Calculations on the reaction O-La(C5H5)2* + H2O → O-La(C5H5)(OH)* + CpH (co-reactant's ligand exchange; following O-H* + LaCp3 → O-La(C5H5)2* + CpH; the grafted La is bonded to two O and two OH of the surface) on α-cristobalite SiO2(101) surface with 4.9 single silanol groups/nm² (lateral cell size 1.63 nm²) with HSE06-D3(BJ)//r²SCAN+rVV10 yield a computed pre-reaction bandgap of the thin slab with surface states included of 4.66 eV, a position of the slab's highest filled level on the vacuum scale prior to the reaction step of -6.08 eV, a lowest unoccupied eigenvalue of the slab prior to the step (E_vac = 0) of -1.42 eV, a computed thin-slab band gap with surface states for the activated complex of 4.74 eV, a computed thin-slab band gap including surface states after the reaction and removal of any gaseous product of 4.90 eV and an ε_HOMO of the product slab relative to the vacuum level after removal of any volatile product of -6.17 eV.